Computed values

Ti6CBr12 in No. 2 was studied in r2SCAN+U+rVV10, where its volume per atom equals 24.4 Å3/atom. Within r2SCAN, Fe2Rh3Ir5 in No. 12 is found to have a volume per atom of 13.7 Å3/atom.